Computed values

According to PBEsol+DMFT, hexagonal Nb4ZnAlC2 (P-6m2, #187) has a largest long-lived d-shell local moment in the paramagnetic state of 0.114 μB, a largest instantaneous d-shell moment m_inst of 1.706 μB and a m*/m_band of 1.086. According to r2SCAN, rhombohedral MnNbO3 (R-3c, #167) has a density of 5.594 g/cm^3, an average distance from each atom to its closest neighbor of 2.039 Å, a lattice parameter along the a axis of 5.363 Å, a lattice constant c of 14.01 Å and an average of the 3 shortest interatomic distances from the Mn site of 2.038 Å. At the r2SCAN level, tetragonal Mg2RuCu (P4/mmm, #123) shows a near-Fermi-level density of states (DOS, window half-width ≈ 0.2 eV) of 0.426 states/eV per atom and an average vF of 4.845 10⁵ m/s. According to PBEsol, NbSnS2Se2 (P-3m1) has a near-Fermi-level density of states (DOS, window half-width ≈ 0.2 eV) of 0.372 states/eV per atom. At the PBEsol level, triclinic C4H6O2Se2 (P-1, #2) (fixed C4H6O2S2 cell) (remark: doubtful) shows a hole effective mass (harmonic mean over directions) of 2.536 m_e. According to LDA (VWN), rhombohedral V3Ru4Zn (R-3m, #166) has a near-Fermi-level density of states (DOS, window half-width ≈ 0.2 eV) of 0.626 states/eV per atom. At the PET-OMAD-S+D3(BJ) (machine-learned potential) level, rhombohedral Bi2Sb2Se3 (R-3m, #166) shows a min. optical phonon freq. at Γ (imag. as negative) of 40.79 cm-1. At the r2SCAN level, orthorhombic BaInSn4 (Immm, #71) shows an E_f of -0.32 eV atom⁻¹. At the MACE-MPA-0 (machine-learned potential) level, Hg2Sn2SeTe3 (C2/m) shows an E_f of -0.22 eV atom⁻¹. According to r2SCAN, hexagonal Ta6FeAlGa (P-6, #174) (+1% [0001] uniaxial strain, lateral dimensions fixed) has a near-Fermi-level density of states (DOS, window half-width ≈ 0.2 eV) of 0.544 states/eV per atom, a strain energy of 1.321 meV per atom and a uniaxial stress σ (positive in tension) of 2.638 GPa. At the N12 level, Sr3NiN3 (Cmcm) shows a magnetic moment per atom of 0.00 μB per atom. At the HSE06 level, monoclinic Pb2Cd6Se7S (Cm, #8) shows an E_f of -0.59 eV atom⁻¹. According to PBEsol, cubic potassium hexachlorostannate(IV) (Fm-3m, #225) (-2.25% [110] uniaxial strain, lateral dimensions fixed) has a strain energy of 1.958 meV per atom and a uniaxial stress σ (positive in tension) of -0.723 GPa. At the HSE06 level, tetragonal InS (indium(II) sulfide) (P41212, #92) shows a computed minimum direct band gap of 2.886 eV and a median of the energy distribution of optical transitions of 5.646 eV. As measured, InS (β, orthorhombic) has a smallest direct gap of 2.58 eV. According to SCAN+rVV10, orthorhombic BeHgZn3S5 (Imm2, #44) has a computed band-gap energy of 1.79 eV. At the LDA level, tetragonal Pb3Zn2S5 (I-4m2, #119) shows an E_f of -0.47 eV atom⁻¹.